Calculated properties

- TiPr2N3 (10-1) surface (C2/c): r2SCAN meta-GGA electron work function 2.34 eV
- NbO(PO4) (P4/n): G0W0@r2SCAN calculated G₀W₀ quasiparticle band gap 5.60 eV
- Zr2HfO6 (Pca2_1): HSE06 hybrid DFT calculated electronic band gap 5.54 eV
- Na6WO8 (Fd-3m): r2SCAN meta-GGA mass per unit volume 2.93 g/cm3, ΔE vs. competing phases 294 meV atom⁻¹, energy of cohesion 3.96 eV per atom
- LaCsS2 (P6_3/mmc): r2SCAN+rVV10 net spin moment 0.00 Bohr magnetons per atom
- W3HfScC5 (P3m1), copper dissolved at low concentration: r2SCAN meta-GGA ΔH_sol(Cu) 3.00 eV, Cu dissolution enthalpy under solute-saturated conditions 3.00 eV, change in crystal volume on incorporating a single copper impurity 10.1 Å^3, heat of solution at saturation minus that from the element 0.00 eV
- LaNaSiO4 (Pnma): HSE06 hybrid DFT calculated electronic band gap 5.69 eV
- CmZrO4 (Fd-3m): r2SCAN meta-GGA E_f -3.33 eV per atom